* Mg2ZnCdSSe3 (Cm): PBEsol0 computed band gap 3.1 eV
* Pb5SnSe5S (Pm): r²SCAN electron effective mass 0.14 m_e
* FeIr3Rh12 (P4/mmm): optB86b-vdW density of states within about 0.4 eV of the Fermi level 1.264 states/eV per atom, spin polarisation near the Fermi level 3.22 %, largest spin moment on one atom 2.869 μB
* stannite Ag2CdGeSe4 (I-42m), (100) face, 14.7 Å film: GGA-PBEsol surface energy 0.5 J/m2
* Au2Ag6Sb, (010) film, about 13 Å thick (on the ordered crystal's own axes): GGA-PBEsol lattice constant a 2.988 Å, lattice constant b 12.21 Å, mean distance to the nearest neighbour 2.815 Å, height between the outermost atoms 11.44 Å
* LaNi2Ga (R-3m): r²SCAN+rVV10 volume 18 Å³/atom
* LiBrF4 (I-4), neutral Br interstitial, 48-atom cell: r²SCAN+D4 (remark: doubtful) net spin moment of the cell 0.333 μB, largest spin moment on one atom 0.179 μB
* CaCoNi2Ga4 (R-3m): MACE-MPA-0 (machine-learned potential) (remark: without LO-TO splitting) highest zone-center phonon 206 cm-1
* BaGa3, (10-11) film, about 7 Å thick, with Ge for the outermost Ga: r²SCAN computed band gap 0.0 eV
* VSn2 (P6_422), (0001) face, 4.9 Å film: HSEsol computed band gap 0.0 eV
* In5AlAs3Sb3 (Pm), neutral indium vacancy (site 2 of 5), 24-atom cell: vdW-DF3-opt2 computed gap between filled and empty levels 0.000 eV
* PtPd5Ag4 (P4/mmm), neutral interstitial oxygen atom, 40-atom cell: SCAN+rVV10 density of states within about 0.4 eV of the Fermi level 0.756 states/eV per atom